HSE06-D3(BJ)//r2SCAN+rVV10 with a ωB97M-V cluster correction gives the reaction N-H* + SiMe2Cl2 → N-SiMe2Cl* + HCl (first ligand exchange) on (0001) surface of β-Si3N4 covered with NH2 (6.0 nm⁻²) and NH (6.0 nm⁻²) (calculated in a cell of 1.50 square nanometers) (remark: r2SCAN+rVV10 missed its lab check on barriers; other bonds change too) a reverse barrier from the adsorbed products of 1.26 eV and an effective barrier with desorption included (largest climb from any state to a later one along the reaction path) of 0.99 eV.
r2SCAN ΔSCF on r2SCAN+rVV10 geometries gives a C atom (in C5H4; bonded to 2 C, and to 3 Ru of the surface) of the adsorbed product of the step C5H5* → C5H4* + H* (earlier: Cp is adsorbed alone) on Ru(0001) (clean surface) (surface coverage 0.99 nm⁻²) (remark: not checked against measurements; the product may have lower forms) a core-level C 1s binding-energy shift (relative to C bonded to H and 2 C in gaseous CpH, C-C 1.35 to 1.46 Å, after adding the adsorbate-free surface's work function) of -1.54 eV, an initial-state part of the C 1s shift (relative to C bonded to H and 2 C in gaseous CpH, C-C 1.35 to 1.46 Å, after adding the adsorbate-free surface's work function) of 2.16 eV and a final-state (screening) part of the C 1s shift (relative to C bonded to H and 2 C in gaseous CpH, C-C 1.35 to 1.46 Å, after adding the adsorbate-free surface's work function) of -3.70 eV.